With r2SCAN+rVV10, we obtain for the reaction O-H* + TiCp2Cl2 → O-Ti(C5H5)2Cl* + HCl (first ligand exchange) on hydroxylated anatase-phase TiO2 (001), terminal OH site density 4.7 per nm² (1.28 nm² supercell) a zero-point vibrational contribution to the activation energy out of the adsorbed precursor state of -0.01 eV, a ΔE_ZPE of the TS with respect to the separated reactants of -0.01 eV, a zero-point vibrational contribution to ΔE_ads in the pre-reaction state of 0.01 eV and a difference in zero-point energy between the separated products and the separated reactants (products minus reactants) of -0.12 eV.
With rev-vdW-DF2, we obtain for the reaction Ru(cymene)(chd)* → Ru(cymene)* + chd* on Ru(0001) precovered with 5.0 O per nm² (1.59 nm² cell, chd: 1,3-cyclohexadiene, cymene: p-cymene) (remark: this method missed its lab check on clean surfaces' barriers; the barrier may be too high, as the path starts above the reactants' lowest state; the path may rise further; any barrier to entering the layer is left out; only an estimate, as no saddle converged) a transition-state level on the energy profile, with the gas-phase reactant as zero of -0.06 eV.
With ωB97X-D3(BJ), we obtain for the reactant complex of the gas-phase abstraction Ir(acac)3 + H → Ir(CH3C(O)CHC(CH2)O)(acac)2 + H2 (doublet; acac: acetylacetonate) a C–H distance (bond broken in the reaction) of 1.10 Å, a C-H MBO (bond broken on reaction) of 0.95, an internuclear distance R(H–H) of the bond created by the reaction of 3.53 Å and a H–H Mayer bond order (bond formed in the reaction) of 0.00.
With r2SCAN, we obtain for Zr on the Al site in α-aluminum oxide (total magnetic moment 0 μB for q = +1 and 1 μB for q = 0) (remark: such values missed their lab check) a Franck–Condon relaxation energy in charge state +1 after a vertical transition from charge state 0 of 1.14 eV, a Huang–Rhys factor for lattice relaxation after the charge-state change 0 → +1, evaluated in charge state +1 of 14, an effective vibrational quantum ħΩ at charge +1 along the generalized coordinate Q between charge states +1 and 0 of 71 meV, a Franck–Condon relaxation energy in charge state 0 after a vertical transition from charge state +1 of 1.11 eV, a Huang–Rhys factor for lattice relaxation after the charge-state change +1 → 0, evaluated in charge state 0 of 14 and an effective vibrational quantum ħΩ at charge 0 along the generalized coordinate Q between charge states +1 and 0 of 70 meV.
Calculations on Ta diffusing by the vacancy mechanism in ZrB2 (zirconium diboride) (P6/mmm, no. 191) (substitutional on the Zr site, paired with V_Zr) with RPBE on r2SCAN geometries (remark: not checked against measurements; may not be converged with the cell's size) yield an E_b(solute–vacancy), with E_b > 0 for attraction of 0.36 eV.
Calculations on a Cl atom (in Cl2HSi; bonded to Si, and to Si of the surface) of reacted SiHCl3 (split into Cl2HSi (on N and Si) and Cl (on Si)) on bare (0001) face of beta-Si3N4 (surface coverage 0.67 nm⁻²) with r2SCAN ΔSCF on r2SCAN+rVV10 geometries (remark: not checked against measurements; the surface is metastable, as it has a lower form; other products may be lower) yield a Cl 2p3/2 BE shift (reference: Cl attached to Si in SiHCl3 vapor) of -0.09 eV, an initial-state component of the Cl 2p3/2 binding energy shift with respect to Cl bound to Si in gaseous SiHCl3 of 1.61 eV and a final-state effect on the Cl 2p3/2 core-electron binding energy shift from Cl bonded to Si in gaseous SiHCl3 of -1.70 eV.
Calculations on the reaction Cu(hfac)(vtms)* + H* → Cu(vtms)* + Hhfac* on Al/Cu-terminated θ-CuAl2(101) (Hhfac: hexafluoroacetylacetone (enol), hfac: hexafluoroacetylacetonate, vtms: vinyltrimethylsilane, SiC5H12) with harmonic transition-state theory on rev-vdW-DF2 (remark: this method missed its lab check on barriers; only an estimate, as no saddle converged) yield a log10 of the forward rate constant in s⁻¹ at 200 °C, per site at unit coverages of 5.9, a log10 of the forward rate constant in s⁻¹ at 300 °C, per site at unit coverages of 7.2, a log10 of the forward rate constant in s⁻¹ at 400 °C, per site at unit coverages of 8.1 and a log10 of the backward rate constant in site⁻¹ s⁻¹ at 300 °C and unit coverages of 5.7.
With r2SCAN+rVV10, we obtain for the reaction Si-O + H2 → Si-H + H-O of one molecule with one Si-O bond in Hf2Si2O5N2 glass (one bond picked for low E_TS, r = 1.64 Å, attacked Si coordination: 3 O + 1 N, leaving O coordination: 1 Si + 2 Hf at 90°/138° to the bond) (remark: not checked against measurements; a learned potential made the glass; the search is unsure in glasses with a metal) an initial-state energy (molecule next to the bond) referenced to the free gas and the bare glass of 0.00 eV.
Calculations on an O atom (bonded to 1 In and 2 Ga at 1.81 to 2.19 Å) in non-crystalline In–Ga–Zn oxide with [In]:[Ga]:[Zn] = 1:1:2 (no defects, quench #8) with r2SCAN with semicore states (remark: such values missed their lab check; a learned potential made the glass) yield an electric quadrupole coupling constant C_Q of the O-17 nucleus of 5.66 MHz.
Calculations on the dissociation of adsorbed CH3CH2I into adsorbed CH3CHI and H on CH2CHCH2-precovered Ir(111) (2.9 CH2CHCH2 per nm²) (supercell area of 1.03 nm²) with rev-vdW-DF2 (remark: this method missed its lab check on clean surfaces' barriers; the layer rearranges into a higher form than its reference, and a lower one may exist) yield an E_a from the adsorbed reactant of 0.99 eV, an activation energy of the reverse reaction from the separately adsorbed products of 1.11 eV and a coverage-induced shift of the transition-state energy from its clean-surface value, both relative to the gas phase of 0.53 eV.
With rev-vdW-DF2 on r2SCAN+rVV10 geometries, we obtain for the reaction Mg-O + HF → Mg-F + H-O of one molecule with one Mg-O bond in MgAl2O4 glass (lowest of all such bonds tested) (remark: the same calculation in r2SCAN+rVV10 missed its lab check on reaction energies; a learned potential made the glass; the search is unsure in glasses with a metal; the attacked bond doesn't fully break; includes a lasting rearrangement of the glass) a ΔE_rxn (vs. free molecule + empty glass, negative = favourable) of -1.65 eV.
With rev-vdW-DF2 with spin-orbit coupling, we obtain for a ZrSe2-supported ZrSSe layer (Se-Zr-S bottom to top) in AbC BcA registry (registry given bottom first, anions in caps, strained to a shared lattice constant a) (remark: not checked against measurements; rough, as the gap is nearly or fully closed) a VB edge position at Γ relative to E_vac on the upper side of -5.468 eV, a layer 1 character of the valence-band maximum (bottom layer = 1) of 99 %, a layer 2 character of the valence-band maximum (bottom layer = 1) of 1 %, a conduction band minimum at M relative to the top vacuum level of -5.392 eV, a proportion of the conduction-band-edge state localised in layer 1 from the bottom of 54 % and a proportion of the conduction-band-edge state localised in layer 2 from the bottom of 46 %.
With r2SCAN ΔSCF on r2SCAN+rVV10 geometries, we obtain for a Si atom (in C3H9Si; bonded to 3 C, and to C of the surface) of the adsorbed product of the step C-H* + SiMe3(NMe2) → C-SiMe3* + HNMe2 on diamond(111) with a full monolayer of H, one on each top C (surface coverage 1.14 nm⁻²) (remark: its lab check passed, but had no case like this; the product may have lower forms) a Si 2p3/2 BE (vs. E_vac of the adsorbate-free surface, one-point calibration to experiment) of 104.48 eV.
Calculations on an In atom (bonded to 6 O; 2.81 Å from the defect) at interstitial H (charge -1; as a hydroxyl; nearest metals Ga at 2.3 Å, Zn at 2.5 Å, In at 2.6 Å, In at 2.8 Å and Zn at 2.8 Å) in non-crystalline In–Ga–Zn oxide with [In]:[Ga]:[Zn] = 3:1:2 with LAK on r2SCAN geometries (remark: such values missed their lab check, which had only other elements; a learned potential made the glass; it may ionize in a larger cell; metals trap two of the electrons, and in HSE06 such forms are almost never as stable as charge +1; the sign means little, as η is near 1) yield a ¹¹⁵In quadrupolar coupling constant C_Q of -362 MHz.
Calculations on a Ga atom (with a share of the trapped electrons; neighbours O at 1.89, 1.98 and 2.02 Å; nearest metal Ga at 2.52 Å; 1.69 Å from the defect) at an O vacancy (charge 0; the missing O was bonded to 3 Ga; nearest metals Ga at 1.4 Å, Ga at 1.7 Å, Ga at 2.3 Å, Ga at 3.3 Å and Ga at 3.4 Å) in Ga2O3 in the amorphous phase with r2SCAN (remark: a learned potential made the glass; includes a lasting rearrangement of the glass) yield an additional s electron count in the atom's sphere compared with its defect-free value of 0.14.
Calculations on a free-standing (101) slab of monoclinic (P21/c) ZrO2 with 8 cation layers (surface loading of 3 H2O for every 42 Å² of each face) with one-shot HSE06 on r2SCAN+rVV10 orbitals and geometries (remark: not checked against measurements) yield an E − E_ref (ref.: bulk monoclinic P21/c with isolated H2O at 0 K) of 13.5 meV per cation.